DFT results

| compound | symmetry | functional | ΔE$_f$ [eV per atom] |
|---|---|---|---|
| cubic NbCoCu$_4$ | F$\bar{4}$3m | DFT-r2SCAN | 0.13 |
| HfZrZn | P63/mmc | PET-OMat-S (machine-learned potential) | -0.10 |